Computed values

BN, 2D sheet, uniaxially strained by -2.4% along a shortest lattice vector by DFT (LDA) => VBM depth below vacuum 6.0 eV
BiIn₂SbTe₆, 2D sheet, uniaxially strained by -2% along a shortest lattice vector by SCAN => VBM depth below vacuum 5.3 eV
SnGeSeTe, 2D sheet, uniaxially strained by +3% along a shortest lattice vector by rev-vdW-DF2 (remark: doubtful) => VBM depth below vacuum 5.0 eV
BiSb3S6, sheet, +0.5% uniaxial strain in its plane, at right angles to a shortest lattice vector by PBE0@PBE (remark: doubtful) => VBM depth below vacuum 6.3 eV